DFT results

## amorphous InGaZnO4 of low density (5.24 g/cm³), In atom (bonded to 4 O at 2.01 to 2.11 Å), defect-free, quenched sample 4
LAK on r²SCAN geometries results
remark: such values missed their lab check, which had only other elements; a learned potential made the glass; the sign means little, as η is near 1
C_Q (e²qQ/h) of ¹¹⁵In: 282 MHz